Computed values

the study of adsorption in HSE06+D4 (starting from r2SCAN's structures) run on ordered Ga0.5Al0.5Sb (space group P-4m2, #115), (112) face, slab: large finished: CO adsorption energy (HSE06+D4) = -0.72 eV
the study of adsorption in HSE06+D4 (starting from r2SCAN+rVV10's structures) run on CsI7 (space group Cmcm, #63), (110) face finished: CO adsorption energy (HSE06+D4) = -0.13 eV
the study of adsorption in HSE06+D4 (starting from r2SCAN's structures) run on ordered In0.125Ga0.875As (space group F-43m, #216), (110) face (remark: on one of two sides that nearly tie) finished: CO adsorption energy (HSE06+D4) = -0.44 eV
the study of adsorption in HSE06+D4 (starting from r2SCAN's structures) run on GeS2 (space group I-42d), (110) surface finished: CO adsorption energy (HSE06+D4) = -0.26 eV